## a free-standing (011) film of 6 cation layers cut from polar orthorhombic (Pca21) HfO2, polar axis c, with 1 × (F⁻ added on the positive face and O replaced by F on the negative face) per 37 Å² cell
one-shot HSE06 on r2SCAN+rVV10 orbitals and geometries results
remark: not checked against measurements
surface energy (mean of both faces, relative to the crystal and free HF and H2O at 0 K): 0.92 J/m^2
relative energy ΔE with the bulk m-phase (P21/c) and isolated HF and H2O at 0 K as reference states: 425.5 meV per cation
bulk energy difference ΔE, parent phase minus monoclinic (P21/c) phase: 71.9 meV per cation
E(modified film + released H2O) − E(bare film + consumed HF), per pair of charges added to the faces: -4.112 eV
ionisation potential shift relative to the clean slab (measured from the bulk valence band maximum, averaged over the two faces): 1.03 eV

## a free-standing (111) film of 4 cation layers cut from non-polar orthorhombic (Pbcn) ZrO2, indexed on a 5.0 × 5.6 × 5.2 Å cell, bare
PBEsol on r2SCAN+rVV10 geometries results
remark: not checked against measurements; the Pbcn crystal isn't quite a minimum; it may have no barrier to the lower form; only metastable
surface energy (mean of both faces): 1.24 J/m^2
ΔE vs. bulk monoclinic (P21/c): 626.5 meV per cation
absolute electrostatic potential energy difference between the vacuum regions on either side of the slab: 0.00 eV

## m-Hf0.5Zr0.5O2 (010) slab in vacuum (P21/c, 6 cation layers), alternating Hf and Zr planes, 3 H2O adsorbed per 27 Å² cell on each surface
r2SCAN on r2SCAN+rVV10 geometries results
remark: the same calculation in r2SCAN+rVV10 missed its lab check
surface energy (mean of both faces, relative to the crystal and free H2O at 0 K): -0.57 J/m^2
E_ads per H2O on the clean slab (negative if exothermic): -1.127 eV